1. K₅Ti₃F₁₄ in P4/mnc: r²SCAN+U valence-band separation Ev1 − Ev2 within the VBM spin channel 0.00 eV
2. Ba3Lu2WO9 in P-3m1: hybrid DFT (HSE06) calculated electronic band gap 3.84 eV
3. Pr₄O₄Se₃ in Amm2: DFT (r2SCAN) effective hole mass parallel to a 0.37 m₀, hole effective mass along b 0.63 m₀, hole effective mass along c 3.9 m₀
4. TlCe(CO₃)₂ in C2/c: r²SCAN+U energy above the ground-state hull 0.0 meV per atom, crystallographic density Dx 5.25 g/cm3
5. U₂Fe₃Si₅ in Ibam: DFT (r2SCAN) N(EF) 0.58 per eV per atom
6. CaLa₃N in Pm-3m: r²SCAN+rVV10 mean Bader effective charge QB of Ca 0.98 e, mean Bader effective charge QB of La 0.30 e, mean Bader effective charge QB of N -1.87 e
7. Ca₂Co₃Ir₂B₄ in Fmmm: DFT (r2SCAN) calculated electronic band gap 0.00 eV
8. La₅PdAg₂ in Pbam: DFT (r2SCAN) unscreened plasma energy of the conduction electrons 2.16 eV, minimum unscreened ħω_p over polarizations 1.83 eV, lowest volume plasmon energy Ep 10.78 eV, quasi-static Q_LSPR (−ε1/ε2) at 633 nm 0.53, absorptance averaged over the solar spectrum in the opaque limit 38 %, T_lum (film thickness 10 nm) 32 %
9. La₃Al₅O₁₂ garnet: DFT (r2SCAN) electron occupation of the 2p subshell per oxygen atom 5.0, O 2p-band center vs. VBM (occupied states) -2.03 eV
10. La₁₂GeSi₆ in Im-3: DFT (r2SCAN) (remark: metallic, and in good metals electrons carry most of the heat) B/G ratio 6.18, longitudinal speed of sound 2.96 km s⁻¹, transverse sound velocity 1.08 km s⁻¹, vm 1.23 km s⁻¹, ΘD 117 K, minimum lattice thermal conductivity κ_min 0.29 W m-1 K-1
11. Li₂MgCoCl₆ in R3: hybrid DFT (HSE06) calculated lowest direct bandgap 4.45 eV
12. L12 erbium trialuminide: DFT (r2SCAN) interband part of Im ε(ω) at a photon energy of 3 eV 22, interband part of Im ε(ω) at a photon energy of 5 eV 8.0
13. CaMnMo2O8 in I-4m2: r²SCAN+U shifted to the HSE06 gap energy at which direct absorption first reaches 1 per micrometre 4.98 eV, calculated blueshift of the absorption onset from the bandgap 0.40 eV, energy at which direct absorption first reaches 10 per micrometre 5.37 eV, direct contribution to the absorption coefficient at 589 nm 0.00 per μm, theoretical maximum power conversion efficiency of a 0.5 μm thick solar cell from direct absorption 0.0 %
14. Y₂Ru₃RhSi₄ in P-4m2: DFT (r2SCAN) Fermi-level DOS projected onto Y 4d orbitals (per eV per Y atom) 0.54, Fermi-level DOS projected onto Ru 4d orbitals (per eV per Ru atom) 0.46, Fermi-level DOS projected onto Rh 4d orbitals (per eV per Rh atom) 0.21, Fermi-level DOS projected onto Si 3p orbitals (per eV per Si atom) 0.17
15. CaY₂S₄ in Cmcm: DFT (r2SCAN) mean Bader effective charge QB of Ca 1.56 e, mean Bader effective charge QB of Y 2.04 e, mean Bader effective charge QB of S -1.41 e
16. Ca₅MgCl₁₂ in C2/m: r²SCAN+rVV10 electron occupation of the 3p subshell per chlorine atom 5.7, Cl 3p-band center vs. VBM (occupied states) -1.34 eV
17. Sc₆Ge₂P₃Se in C2/m: DFT (r2SCAN) formation energy per atom -1.43 eV atom⁻¹
18. CaCrAmO₄ in P-1: r²SCAN+U electron band mass 24.00 m₀
19. K3TcO5 in P3121: DFT (r2SCAN) formation energy per atom -1.81 eV atom⁻¹
20. Zr₅P₂S₄ in R-3m: r²SCAN+rVV10 real part ε1 of the complex permittivity for 633 nm light -8.3, imaginary part of the dielectric function at 633 nm 24
21. Cs₂PdBr₃Cl in Amm2: hybrid DFT (HSE06) calculated electronic band gap 2.86 eV
22. Pd₃CuAg₂ in Cmmm: DFT (r2SCAN) formation energy per atom -0.06 eV atom⁻¹
23. MnPd2Cu in I4/mmm: DFT (r2SCAN) mean Bader atomic volume of manganese 10.7 Å3, mean Bader atomic volume of palladium 16.8 Å3, mean Bader atomic volume of copper 11.8 Å3
24. silver(II) fluorosulfate in P-1: r²SCAN+rVV10 hole effective mass at 5° from the normal to the ac plane 2.0 m₀, hole effective mass at 4 degrees from the crystallographic a direction 5.9 m₀
25. ScPdAuIn in F-43m: DFT (r2SCAN) bare plasma frequency ωpl 5.77 eV, RMS Fermi velocity 6.99 ×10⁵ m/s, bulk resistivity × electron mean free path 10.6 ×10⁻¹⁶ Ω m²
26. Y6MgTe8 in Fm-3m: r²SCAN+rVV10 absorption cross section per unit volume of a small sphere in water from 400 to 700 nm 5.5 μm²/μm³, absorption cross section per unit volume of a small sphere in water from 700 to 1350 nm 24 μm²/μm³
27. LaRhGa₂Al₄ in P4/mmm: DFT (r2SCAN) mean Bader effective charge QB of La 1.41 e, mean Bader effective charge QB of Rh -4.06 e, mean Bader effective charge QB of Ga -1.74 e, mean Bader effective charge QB of Al 1.53 e
28. AgCuSn₂Se₄ in Fmm2: r²SCAN+rVV10 interband part of Im ε(ω) at a photon energy of 3 eV 6.6, interband part of Im ε(ω) at a photon energy of 5 eV 9.3
29. NiPO4 in Pna21: r²SCAN+U shifted to the HSE06 gap na(589 nm) 2.02, n (E ∥ b, λ = 589 nm) 1.98, refractive index nc at 589 nm 1.98
30. HfGeCl₆ in P-31c: hybrid DFT (HSE06) calculated lowest direct bandgap 4.32 eV, calculated Eg^SOC 4.23 eV, calculated minimum direct band gap with spin-orbit coupling 4.25 eV
31. Na₂MnP₅O₁₅ in P2₁/m: r²SCAN+U shifted to the HSE06 gap refractive index n at 41° from [100] (λ = 589 nm) 1.57, n (E ∥ b, λ = 589 nm) 1.59, RI at 589 nm (27° from the c axis) 1.65
32. Tl₂FeSnCl₆ in P-1: r²SCAN+U+rVV10 mean Bader atomic volume of thallium 32.3 Å3, mean Bader atomic volume of iron 10.8 Å3, mean Bader atomic volume of tin 21.0 Å3, mean Bader atomic volume of chlorine 29.3 Å3